Calculated properties

AMSET without the carriers' screening of phonons (r²SCAN's bands fitted to HSE06's, with spin-orbit coupling) gives trigonal GaGe2SbTe6 (P312) an intrinsic hole–polar-phonon scattering rate at 600 K of 138.5 per ps, a POP share of the total hole scattering rate at 600 K (pure crystal) of 79 % and a hole conductivity σp from AMSET (10¹⁹ holes/cm³, 600 K) of 37 S/cm.
AMSET without the carriers' screening of phonons (r²SCAN's bands fitted to HSE06's, with spin-orbit coupling) gives monoclinic AuAsTe (C2/c) (temperature: 600, bands: hse06, carriers: holes, doping: 19) an intrinsic hole–polar-phonon scattering rate at 600 K of 8.6 per ps and a thermoelectric power from AMSET for 10¹⁹ holes/cm³ at 600 K of 418 μV/K.
AMSET without the carriers' screening of phonons (r²SCAN's bands fitted to HSE06's, with spin-orbit coupling) predicts that rhombohedral RhIrS3 (R-3) (temperature: 600, bands: hse06, carriers: holes, doping: 19) has an intrinsic hole–polar-phonon scattering rate at 600 K of 11.7 per ps and a thermoelectric power from AMSET for 10¹⁹ holes/cm³ at 600 K of 566 μV/K.
AMSET without the carriers' screening of phonons (r²SCAN's bands fitted to HSE06's, with spin-orbit coupling) gives CdSb2 (I4122) (temperature: 600, bands: hse06, carriers: holes, doping: 19) an intrinsic hole–polar-phonon scattering rate at 600 K of 69.5 per ps and a thermoelectric power from AMSET for 10¹⁹ holes/cm³ at 600 K of 417 μV/K.
AMSET without the carriers' screening of phonons (r²SCAN's bands fitted to HSE06's, with spin-orbit coupling) predicts that monoclinic Se8S (C2) (temperature: 600, bands: hse06, carriers: holes, doping: 19) has an intrinsic hole–polar-phonon scattering rate at 600 K of 60.7 per ps and a thermoelectric power from AMSET for 10¹⁹ holes/cm³ at 600 K of 501 μV/K.
AMSET without the carriers' screening of phonons (r²SCAN's bands fitted to HSE06's, with spin-orbit coupling) predicts that monoclinic AgAuAs2Te2 (P2_1/c) (temperature: 600, bands: hse06, carriers: holes, doping: 19) has an intrinsic hole–polar-phonon scattering rate at 600 K of 17.2 per ps and a thermoelectric power from AMSET for 10¹⁹ holes/cm³ at 600 K of 439 μV/K.
AMSET without the carriers' screening of phonons (r²SCAN's bands fitted to HSE06's, with spin-orbit coupling) gives orthorhombic ordered Mg0.5Cd0.5Sb2 (F222) (temperature: 600, bands: hse06, carriers: holes, doping: 19) an intrinsic hole–polar-phonon scattering rate at 600 K of 58.8 per ps and a thermoelectric power from AMSET for 10¹⁹ holes/cm³ at 600 K of 446 μV/K.
AMSET without the carriers' screening of phonons (r²SCAN's bands fitted to HSE06's, with spin-orbit coupling) gives Se11S (P2) (temperature: 600, bands: hse06, carriers: holes, doping: 19) an intrinsic hole–polar-phonon scattering rate at 600 K of 40.9 per ps and a thermoelectric power from AMSET for 10¹⁹ holes/cm³ at 600 K of 505 μV/K.
AMSET without the carriers' screening of phonons (r²SCAN's bands fitted to HSE06's, with spin-orbit coupling) predicts that trigonal Sb2TeSe2 (P-3m1) (temperature: 600, bands: hse06, carriers: holes, doping: 19) has an intrinsic hole–polar-phonon scattering rate at 600 K of 144.1 per ps and a thermoelectric power from AMSET for 10¹⁹ holes/cm³ at 600 K of 398 μV/K.